First-principles data

crystal; space group; functional; remark; net magnetic moment μ [μB per atom]
Cu2CdO4; I41/a, No. 88; r2SCAN+U+rVV10; -; 0.00
PtSbTe4; P2/m, No. 10; r2SCAN+rVV10; -; 0.00
PrGa2Al2; I4/mmm, No. 139; r²SCAN; 4f moments left out; 0.00
Ba4AgMo5O20; P-1, No. 2; r2SCAN+U; the magnetic order is undecided; 0.03